Computed values

When Mn2Pt8P in P4/mmm is calculated with r2SCAN meta-GGA, the states at Fermi level with spin-orbit coupling is 0.58 per eV per atom and the cohesive energy with spin-orbit coupling is 5.14 eV/atom.